Computed values

According to collision-limit rate theory on PBE0-D3(BJ)//ωB97X-D3(BJ), the gas-phase protolysis YCl3 + HN(CH3)2 → Y(N(CH3)2)Cl2 + HCl (remark: the same calculation in ωB97M-V missed its lab check on rates; no saddle was found, and the real rate may be far lower; the pair may be trapped as a complex) has an upper limit to log₁₀ k at 100 °C (high-pressure limit, k in cm³ molecule⁻¹ s⁻¹) of -24.9, an upper limit to log₁₀ k at 200 °C (high-pressure limit, k in cm³ molecule⁻¹ s⁻¹) of -21.8, an upper limit to log₁₀ k at 300 °C (high-pressure limit, k in cm³ molecule⁻¹ s⁻¹) of -19.7 and an upper limit to log₁₀ k at 400 °C (high-pressure limit, k in cm³ molecule⁻¹ s⁻¹) of -18.3.

According to collision-limit rate theory on r²SCAN-D4//ωB97X-D3(BJ), the gas-phase formation of RhClF2 and HCl from RhCl2F and HF by protonolysis (remark: the same calculation in ωB97M-V missed its lab check on rates; no saddle was found, and the real rate may be far lower) has an upper limit to log₁₀ k at 100 °C (high-pressure limit, k in cm³ molecule⁻¹ s⁻¹) of -16.5, an upper limit to log₁₀ k at 200 °C (high-pressure limit, k in cm³ molecule⁻¹ s⁻¹) of -15.0, an upper limit to log₁₀ k at 300 °C (high-pressure limit, k in cm³ molecule⁻¹ s⁻¹) of -14.0 and an upper limit to log₁₀ k at 400 °C (high-pressure limit, k in cm³ molecule⁻¹ s⁻¹) of -13.3.

According to collision-limit rate theory on r²SCAN-D4//ωB97X-D3(BJ), the gas-phase ligand exchange SnCl2 + Ga(CH3)3 → Sn(CH3)Cl + Ga(CH3)2Cl (remark: not checked against measurements; no saddle was found, and the real rate may be far lower) has an upper limit to log₁₀ k at 100 °C (high-pressure limit, k in cm³ molecule⁻¹ s⁻¹) of -10.4, an upper limit to log₁₀ k at 200 °C (high-pressure limit, k in cm³ molecule⁻¹ s⁻¹) of -10.1, an upper limit to log₁₀ k at 300 °C (high-pressure limit, k in cm³ molecule⁻¹ s⁻¹) of -10.0 and an upper limit to log₁₀ k at 400 °C (high-pressure limit, k in cm³ molecule⁻¹ s⁻¹) of -9.8.

According to collision-limit rate theory on ωB97M-V//ωB97X-D3(BJ), the gas-phase formation of ZrH3F and HF from ZrH2F2 and H2 by protonolysis (remark: this method missed its lab check on rates; no saddle was found, and the real rate may be far lower) has an upper limit to log₁₀ k at 100 °C (high-pressure limit, k in cm³ molecule⁻¹ s⁻¹) of -40.5, an upper limit to log₁₀ k at 200 °C (high-pressure limit, k in cm³ molecule⁻¹ s⁻¹) of -33.7, an upper limit to log₁₀ k at 300 °C (high-pressure limit, k in cm³ molecule⁻¹ s⁻¹) of -29.3 and an upper limit to log₁₀ k at 400 °C (high-pressure limit, k in cm³ molecule⁻¹ s⁻¹) of -26.2.

At the collision-limit rate theory on r²SCAN-D4//ωB97X-D3(BJ) level, gas-phase ligand exchange between NiCl2 and In(CH3)3 to form Ni(CH3)Cl and In(CH3)2Cl (remark: not checked against measurements; no saddle was found, and the real rate may be far lower; the pair may be trapped as a complex) shows an upper limit to log₁₀ k at 100 °C (high-pressure limit, k in cm³ molecule⁻¹ s⁻¹) of -9.6, an upper limit to log₁₀ k at 200 °C (high-pressure limit, k in cm³ molecule⁻¹ s⁻¹) of -9.6, an upper limit to log₁₀ k at 300 °C (high-pressure limit, k in cm³ molecule⁻¹ s⁻¹) of -9.5 and an upper limit to log₁₀ k at 400 °C (high-pressure limit, k in cm³ molecule⁻¹ s⁻¹) of -9.5.

According to collision-limit rate theory on PW6B95-D3(BJ)//ωB97X-D3(BJ), the gas-phase ligand exchange MgCp2 + AlH3 → MgHCp + AlH2Cp (remark: not checked against measurements; no saddle was found, and the real rate may be far lower) has an upper limit to log₁₀ k at 100 °C (high-pressure limit, k in cm³ molecule⁻¹ s⁻¹) of -14.5, an upper limit to log₁₀ k at 200 °C (high-pressure limit, k in cm³ molecule⁻¹ s⁻¹) of -13.0, an upper limit to log₁₀ k at 300 °C (high-pressure limit, k in cm³ molecule⁻¹ s⁻¹) of -11.9 and an upper limit to log₁₀ k at 400 °C (high-pressure limit, k in cm³ molecule⁻¹ s⁻¹) of -11.2.

According to collision-limit rate theory on CCSD(T)//ωB97X-D3(BJ), the protonolysis reaction InF3 + (CH3)3CNH2 → In((CH3)3CNH)F2 + HF in the gas phase (remark: the same calculation in ωB97M-V missed its lab check on rates; no saddle was found, and the real rate may be far lower; the pair may be trapped as a complex) has an upper limit to log₁₀ k at 100 °C (high-pressure limit, k in cm³ molecule⁻¹ s⁻¹) of -11.1, an upper limit to log₁₀ k at 200 °C (high-pressure limit, k in cm³ molecule⁻¹ s⁻¹) of -10.9, an upper limit to log₁₀ k at 300 °C (high-pressure limit, k in cm³ molecule⁻¹ s⁻¹) of -10.8 and an upper limit to log₁₀ k at 400 °C (high-pressure limit, k in cm³ molecule⁻¹ s⁻¹) of -10.7.

According to collision-limit rate theory on CCSD(T)//ωB97X-D3(BJ), the gas-phase formation of Al(CH3O)3 and HCl from Al(CH3O)2Cl and CH3OH by protonolysis (remark: the same calculation in ωB97M-V missed its lab check on rates; no saddle was found, and the real rate may be far lower) has an upper limit to log₁₀ k at 100 °C (high-pressure limit, k in cm³ molecule⁻¹ s⁻¹) of -13.7, an upper limit to log₁₀ k at 200 °C (high-pressure limit, k in cm³ molecule⁻¹ s⁻¹) of -13.0, an upper limit to log₁₀ k at 300 °C (high-pressure limit, k in cm³ molecule⁻¹ s⁻¹) of -12.6 and an upper limit to log₁₀ k at 400 °C (high-pressure limit, k in cm³ molecule⁻¹ s⁻¹) of -12.3.

According to collision-limit rate theory on CCSD(T)//ωB97X-D3(BJ), the protonolysis reaction IrCl(CO)3 + HN(CH3)2 → Ir(N(CH3)2)(CO)3 + HCl in the gas phase (remark: the same calculation in ωB97M-V missed its lab check on rates; no saddle was found, and the real rate may be far lower) has an upper limit to log₁₀ k at 100 °C (high-pressure limit, k in cm³ molecule⁻¹ s⁻¹) of -22.6, an upper limit to log₁₀ k at 200 °C (high-pressure limit, k in cm³ molecule⁻¹ s⁻¹) of -20.1, an upper limit to log₁₀ k at 300 °C (high-pressure limit, k in cm³ molecule⁻¹ s⁻¹) of -18.5 and an upper limit to log₁₀ k at 400 °C (high-pressure limit, k in cm³ molecule⁻¹ s⁻¹) of -17.3.

At the collision-limit rate theory on ωB97M-V//ωB97X-D3(BJ) level, gas-phase ligand exchange between In(C2H5)2Cl and Zn(C2H5)2 to form In(C2H5)3 and Zn(C2H5)Cl (remark: not checked against measurements; no saddle was found, and the real rate may be far lower) shows an upper limit to log₁₀ k at 100 °C (high-pressure limit, k in cm³ molecule⁻¹ s⁻¹) of -11.1, an upper limit to log₁₀ k at 200 °C (high-pressure limit, k in cm³ molecule⁻¹ s⁻¹) of -10.9, an upper limit to log₁₀ k at 300 °C (high-pressure limit, k in cm³ molecule⁻¹ s⁻¹) of -10.8 and an upper limit to log₁₀ k at 400 °C (high-pressure limit, k in cm³ molecule⁻¹ s⁻¹) of -10.7.

At the collision-limit rate theory on CCSD(T)//ωB97X-D3(BJ) level, the gas-phase formation of TaH4I and HI from TaH3I2 and H2 by protonolysis (remark: the same calculation in ωB97M-V missed its lab check on rates; no saddle was found, and the real rate may be far lower) shows an upper limit to log₁₀ k at 100 °C (high-pressure limit, k in cm³ molecule⁻¹ s⁻¹) of -35.5, an upper limit to log₁₀ k at 200 °C (high-pressure limit, k in cm³ molecule⁻¹ s⁻¹) of -29.7, an upper limit to log₁₀ k at 300 °C (high-pressure limit, k in cm³ molecule⁻¹ s⁻¹) of -25.9 and an upper limit to log₁₀ k at 400 °C (high-pressure limit, k in cm³ molecule⁻¹ s⁻¹) of -23.2.

At the collision-limit rate theory on PW6B95-D3(BJ)//ωB97X-D3(BJ) level, the gas-phase formation of Hf(NH2)2F2 and HF from Hf(NH2)F3 and NH3 by protonolysis (remark: the same calculation in ωB97M-V missed its lab check on rates; no saddle was found, and the real rate may be far lower) shows an upper limit to log₁₀ k at 100 °C (high-pressure limit, k in cm³ molecule⁻¹ s⁻¹) of -25.2, an upper limit to log₁₀ k at 200 °C (high-pressure limit, k in cm³ molecule⁻¹ s⁻¹) of -21.8, an upper limit to log₁₀ k at 300 °C (high-pressure limit, k in cm³ molecule⁻¹ s⁻¹) of -19.5 and an upper limit to log₁₀ k at 400 °C (high-pressure limit, k in cm³ molecule⁻¹ s⁻¹) of -17.9.

At the collision theory for hard spheres 5 Å across level, gas-phase ligand exchange between MoCl5 and In(CH3)3 to form Mo(CH3)Cl4 and In(CH3)2Cl (remark: not checked against measurements; no saddle was found, and the real rate may be far lower) shows an upper limit to log₁₀ k at 100 °C (high-pressure limit, k in cm³ molecule⁻¹ s⁻¹) of -9.7, an upper limit to log₁₀ k at 200 °C (high-pressure limit, k in cm³ molecule⁻¹ s⁻¹) of -9.6, an upper limit to log₁₀ k at 300 °C (high-pressure limit, k in cm³ molecule⁻¹ s⁻¹) of -9.6 and an upper limit to log₁₀ k at 400 °C (high-pressure limit, k in cm³ molecule⁻¹ s⁻¹) of -9.5.

At the collision theory for hard spheres 5 Å across level, the gas-phase oxidative addition Ru(PhEt) + Cl2 → Ru(PhEt)Cl2 (PhEt: ethylbenzene) (remark: not checked against measurements; no saddle was found, and the real rate may be far lower; needs a change of spin, so may be far slower; may be far slower at low pressure) shows a singlet-channel upper bound on log₁₀[k_∞(100 °C)/(cm³ molecule⁻¹ s⁻¹)] of -9.5, a singlet-channel upper bound on log₁₀[k_∞(200 °C)/(cm³ molecule⁻¹ s⁻¹)] of -9.5, a singlet-channel upper bound on log₁₀[k_∞(300 °C)/(cm³ molecule⁻¹ s⁻¹)] of -9.4 and a singlet-channel upper bound on log₁₀[k_∞(400 °C)/(cm³ molecule⁻¹ s⁻¹)] of -9.4.

At the collision-limit rate theory on CCSD(T)//ωB97X-D3(BJ) level, gas-phase ligand exchange between TaH3F2 and AlH3 to form TaH4F and AlH2F (remark: not checked against measurements; no saddle was found, and the real rate may be far lower; the pair may be trapped as a complex) shows an upper limit to log₁₀ k at 100 °C (high-pressure limit, k in cm³ molecule⁻¹ s⁻¹) of -14.3, an upper limit to log₁₀ k at 200 °C (high-pressure limit, k in cm³ molecule⁻¹ s⁻¹) of -12.9, an upper limit to log₁₀ k at 300 °C (high-pressure limit, k in cm³ molecule⁻¹ s⁻¹) of -12.0 and an upper limit to log₁₀ k at 400 °C (high-pressure limit, k in cm³ molecule⁻¹ s⁻¹) of -11.4.

According to collision-limit rate theory on r²SCAN-D4//ωB97X-D3(BJ), the gas-phase ligand exchange SnCl2 + SiH3N(CH3)2 → Sn(N(CH3)2)Cl + SiH3Cl (remark: not checked against measurements; no saddle was found, and the real rate may be far lower) has an upper limit to log₁₀ k at 100 °C (high-pressure limit, k in cm³ molecule⁻¹ s⁻¹) of -14.1, an upper limit to log₁₀ k at 200 °C (high-pressure limit, k in cm³ molecule⁻¹ s⁻¹) of -13.3, an upper limit to log₁₀ k at 300 °C (high-pressure limit, k in cm³ molecule⁻¹ s⁻¹) of -12.7 and an upper limit to log₁₀ k at 400 °C (high-pressure limit, k in cm³ molecule⁻¹ s⁻¹) of -12.3.

According to collision-limit rate theory on CCSD(T)//ωB97X-D3(BJ), gas-phase ligand exchange between MoH(O)2Cl and BH3 to form MoH2(O)2 and BH2Cl (remark: not checked against measurements; no saddle was found, and the real rate may be far lower; the pair may be trapped as a complex) has an upper limit to log₁₀ k at 100 °C (high-pressure limit, k in cm³ molecule⁻¹ s⁻¹) of -17.0, an upper limit to log₁₀ k at 200 °C (high-pressure limit, k in cm³ molecule⁻¹ s⁻¹) of -15.3, an upper limit to log₁₀ k at 300 °C (high-pressure limit, k in cm³ molecule⁻¹ s⁻¹) of -14.2 and an upper limit to log₁₀ k at 400 °C (high-pressure limit, k in cm³ molecule⁻¹ s⁻¹) of -13.4.

At the collision-limit rate theory on PBE0-D3(BJ)//ωB97X-D3(BJ) level, gas-phase ligand exchange between HfH2I2 and AlH3 to form HfH3I and AlH2I (remark: not checked against measurements; no saddle was found, and the real rate may be far lower; the pair may be trapped as a complex) shows an upper limit to log₁₀ k at 100 °C (high-pressure limit, k in cm³ molecule⁻¹ s⁻¹) of -16.0, an upper limit to log₁₀ k at 200 °C (high-pressure limit, k in cm³ molecule⁻¹ s⁻¹) of -14.4, an upper limit to log₁₀ k at 300 °C (high-pressure limit, k in cm³ molecule⁻¹ s⁻¹) of -13.3 and an upper limit to log₁₀ k at 400 °C (high-pressure limit, k in cm³ molecule⁻¹ s⁻¹) of -12.6.

At the collision-limit rate theory on r²SCAN-D4//ωB97X-D3(BJ) level, gas-phase ligand exchange between TaHI4 and BH3 to form TaH2I3 and BH2I (remark: not checked against measurements; no saddle was found, and the real rate may be far lower; the pair may be trapped as a complex) shows an upper limit to log₁₀ k at 100 °C (high-pressure limit, k in cm³ molecule⁻¹ s⁻¹) of -16.2, an upper limit to log₁₀ k at 200 °C (high-pressure limit, k in cm³ molecule⁻¹ s⁻¹) of -14.5, an upper limit to log₁₀ k at 300 °C (high-pressure limit, k in cm³ molecule⁻¹ s⁻¹) of -13.3 and an upper limit to log₁₀ k at 400 °C (high-pressure limit, k in cm³ molecule⁻¹ s⁻¹) of -12.4.

At the collision-limit rate theory on CCSD(T)//ωB97X-D3(BJ) level, gas-phase ligand exchange between CuI and Al(CH3)2Cl to form CuCl and Al(CH3)2I (remark: not checked against measurements; no saddle was found, and the real rate may be far lower; the pair may be trapped as a complex) shows an upper limit to log₁₀ k at 100 °C (high-pressure limit, k in cm³ molecule⁻¹ s⁻¹) of -17.0, an upper limit to log₁₀ k at 200 °C (high-pressure limit, k in cm³ molecule⁻¹ s⁻¹) of -15.4, an upper limit to log₁₀ k at 300 °C (high-pressure limit, k in cm³ molecule⁻¹ s⁻¹) of -14.3 and an upper limit to log₁₀ k at 400 °C (high-pressure limit, k in cm³ molecule⁻¹ s⁻¹) of -13.6.

According to collision theory for hard spheres 5 Å across, the gas-phase ligand exchange ScCp3 + AlCl3 → ScCp2Cl + AlCpCl2 (remark: not checked against measurements; no saddle was found, and the real rate may be far lower) has an upper limit to log₁₀ k at 100 °C (high-pressure limit, k in cm³ molecule⁻¹ s⁻¹) of -9.6, an upper limit to log₁₀ k at 200 °C (high-pressure limit, k in cm³ molecule⁻¹ s⁻¹) of -9.6, an upper limit to log₁₀ k at 300 °C (high-pressure limit, k in cm³ molecule⁻¹ s⁻¹) of -9.5 and an upper limit to log₁₀ k at 400 °C (high-pressure limit, k in cm³ molecule⁻¹ s⁻¹) of -9.5.

At the collision-limit rate theory on r²SCAN-D4//ωB97X-D3(BJ) level, the gas-phase ligand exchange ScCp2Cl + Si2H6 → ScHCp2 + SiH3SiH2Cl (remark: not checked against measurements; no saddle was found, and the real rate may be far lower) shows an upper limit to log₁₀ k at 100 °C (high-pressure limit, k in cm³ molecule⁻¹ s⁻¹) of -27.9, an upper limit to log₁₀ k at 200 °C (high-pressure limit, k in cm³ molecule⁻¹ s⁻¹) of -23.8, an upper limit to log₁₀ k at 300 °C (high-pressure limit, k in cm³ molecule⁻¹ s⁻¹) of -21.1 and an upper limit to log₁₀ k at 400 °C (high-pressure limit, k in cm³ molecule⁻¹ s⁻¹) of -19.3.

According to collision-limit rate theory on r²SCAN-D4//ωB97X-D3(BJ), the gas-phase protolysis Sn(OH)Cl + H2O → Sn(OH)2 + HCl (remark: the same calculation in ωB97M-V missed its lab check on rates; no saddle was found, and the real rate may be far lower) has an upper limit to log₁₀ k at 100 °C (high-pressure limit, k in cm³ molecule⁻¹ s⁻¹) of -18.7, an upper limit to log₁₀ k at 200 °C (high-pressure limit, k in cm³ molecule⁻¹ s⁻¹) of -16.8, an upper limit to log₁₀ k at 300 °C (high-pressure limit, k in cm³ molecule⁻¹ s⁻¹) of -15.5 and an upper limit to log₁₀ k at 400 °C (high-pressure limit, k in cm³ molecule⁻¹ s⁻¹) of -14.6.

According to collision-limit rate theory on PBE0-D3(BJ)//ωB97X-D3(BJ), gas-phase ligand exchange between ScHCl2 and SiH4 to form ScH2Cl and SiH3Cl (remark: not checked against measurements; no saddle was found, and the real rate may be far lower) has an upper limit to log₁₀ k at 100 °C (high-pressure limit, k in cm³ molecule⁻¹ s⁻¹) of -28.7, an upper limit to log₁₀ k at 200 °C (high-pressure limit, k in cm³ molecule⁻¹ s⁻¹) of -24.4, an upper limit to log₁₀ k at 300 °C (high-pressure limit, k in cm³ molecule⁻¹ s⁻¹) of -21.6 and an upper limit to log₁₀ k at 400 °C (high-pressure limit, k in cm³ molecule⁻¹ s⁻¹) of -19.6.

At the collision-limit rate theory on PBE0-D3(BJ)//ωB97X-D3(BJ) level, gas-phase ligand exchange between CuI and TiCl4 to form CuCl and TiCl3I (remark: not checked against measurements; no saddle was found, and the real rate may be far lower; one step's saddle wasn't found in DFT) shows an upper limit to log₁₀ k at 100 °C (high-pressure limit, k in cm³ molecule⁻¹ s⁻¹) of -16.5, an upper limit to log₁₀ k at 200 °C (high-pressure limit, k in cm³ molecule⁻¹ s⁻¹) of -15.0, an upper limit to log₁₀ k at 300 °C (high-pressure limit, k in cm³ molecule⁻¹ s⁻¹) of -13.9 and an upper limit to log₁₀ k at 400 °C (high-pressure limit, k in cm³ molecule⁻¹ s⁻¹) of -13.2.

According to collision-limit rate theory on PW6B95-D3(BJ)//ωB97X-D3(BJ), the gas-phase protolysis HfF4 + H2O2 → Hf(OOH)F3 + HF (remark: the same calculation in ωB97M-V missed its lab check on rates; no saddle was found, and the real rate may be far lower) has an upper limit to log₁₀ k at 100 °C (high-pressure limit, k in cm³ molecule⁻¹ s⁻¹) of -13.5, an upper limit to log₁₀ k at 200 °C (high-pressure limit, k in cm³ molecule⁻¹ s⁻¹) of -12.6, an upper limit to log₁₀ k at 300 °C (high-pressure limit, k in cm³ molecule⁻¹ s⁻¹) of -12.0 and an upper limit to log₁₀ k at 400 °C (high-pressure limit, k in cm³ molecule⁻¹ s⁻¹) of -11.6.

At the collision-limit rate theory on CCSD(T)//ωB97X-D3(BJ) level, the protonolysis reaction ScBr3 + (CH3)2NNH2 → Sc(CH3N(CH3)NH)Br2 + HBr in the gas phase (remark: the same calculation in ωB97M-V missed its lab check on rates; no saddle was found, and the real rate may be far lower; the pair may be trapped as a complex) shows an upper limit to log₁₀ k at 100 °C (high-pressure limit, k in cm³ molecule⁻¹ s⁻¹) of -10.6, an upper limit to log₁₀ k at 200 °C (high-pressure limit, k in cm³ molecule⁻¹ s⁻¹) of -10.6, an upper limit to log₁₀ k at 300 °C (high-pressure limit, k in cm³ molecule⁻¹ s⁻¹) of -10.5 and an upper limit to log₁₀ k at 400 °C (high-pressure limit, k in cm³ molecule⁻¹ s⁻¹) of -10.5.

At the collision-limit rate theory on ωB97M-V//ωB97X-D3(BJ) level, the gas-phase ligand exchange NiH(tmeda)Cl + AlH3 → NiH2(tmeda) + AlH2Cl (tmeda: tetramethylethylenediamine) (remark: not checked against measurements; no saddle was found, and the real rate may be far lower; a ground state's spin is unsure; needs a change of spin, so may be far slower; the pair may be trapped as a complex) shows an upper limit of log10 of the reaction rate constant in cm³ per molecule per second (S = 1 pathway, 100 °C, P → ∞) of -9.4, an upper limit of log10 of the reaction rate constant in cm³ per molecule per second (S = 1 pathway, 200 °C, P → ∞) of -9.3, an upper limit of log10 of the reaction rate constant in cm³ per molecule per second (S = 1 pathway, 300 °C, P → ∞) of -9.3 and an upper limit of log10 of the reaction rate constant in cm³ per molecule per second (S = 1 pathway, 400 °C, P → ∞) of -9.3.

At the collision-limit rate theory on PW6B95-D3(BJ)//ωB97X-D3(BJ) level, the gas-phase ligand exchange TaH3Br2 + BH3 → TaH4Br + BH2Br (remark: not checked against measurements; no saddle was found, and the real rate may be far lower; the pair may be trapped as a complex) shows an upper limit to log₁₀ k at 100 °C (high-pressure limit, k in cm³ molecule⁻¹ s⁻¹) of -24.9, an upper limit to log₁₀ k at 200 °C (high-pressure limit, k in cm³ molecule⁻¹ s⁻¹) of -21.3, an upper limit to log₁₀ k at 300 °C (high-pressure limit, k in cm³ molecule⁻¹ s⁻¹) of -19.0 and an upper limit to log₁₀ k at 400 °C (high-pressure limit, k in cm³ molecule⁻¹ s⁻¹) of -17.4.

At the collision-limit rate theory on PBE0-D3(BJ)//ωB97X-D3(BJ) level, the gas-phase formation of Ni(OOH)Cl and HCl from NiCl2 and H2O2 by protonolysis (remark: the same calculation in ωB97M-V missed its lab check on rates; no saddle was found, and the real rate may be far lower) shows an upper limit to log₁₀ k at 100 °C (high-pressure limit, k in cm³ molecule⁻¹ s⁻¹) of -15.3, an upper limit to log₁₀ k at 200 °C (high-pressure limit, k in cm³ molecule⁻¹ s⁻¹) of -13.9, an upper limit to log₁₀ k at 300 °C (high-pressure limit, k in cm³ molecule⁻¹ s⁻¹) of -13.0 and an upper limit to log₁₀ k at 400 °C (high-pressure limit, k in cm³ molecule⁻¹ s⁻¹) of -12.3.

According to collision theory for hard spheres 5 Å across, the gas-phase oxidative addition Ir(EtCp)(CO) + HCl → IrH(EtCp)Cl(CO) (remark: not checked against measurements; no saddle was found, and the real rate may be far lower; needs a change of spin, so may be far slower; another path, which needs no crossing of spins, may set the rate; may be far slower at low pressure) has a singlet-channel upper bound on log₁₀[k_∞(100 °C)/(cm³ molecule⁻¹ s⁻¹)] of -9.4, a singlet-channel upper bound on log₁₀[k_∞(200 °C)/(cm³ molecule⁻¹ s⁻¹)] of -9.4, a singlet-channel upper bound on log₁₀[k_∞(300 °C)/(cm³ molecule⁻¹ s⁻¹)] of -9.3 and a singlet-channel upper bound on log₁₀[k_∞(400 °C)/(cm³ molecule⁻¹ s⁻¹)] of -9.3.

At the collision-limit rate theory on PBE0-D3(BJ)//ωB97X-D3(BJ) level, the gas-phase ligand exchange ScH2Br + AlH3 → ScH3 + AlH2Br (remark: not checked against measurements; no saddle was found, and the real rate may be far lower; the pair may be trapped as a complex) shows an upper limit to log₁₀ k at 100 °C (high-pressure limit, k in cm³ molecule⁻¹ s⁻¹) of -19.4, an upper limit to log₁₀ k at 200 °C (high-pressure limit, k in cm³ molecule⁻¹ s⁻¹) of -17.2, an upper limit to log₁₀ k at 300 °C (high-pressure limit, k in cm³ molecule⁻¹ s⁻¹) of -15.8 and an upper limit to log₁₀ k at 400 °C (high-pressure limit, k in cm³ molecule⁻¹ s⁻¹) of -14.8.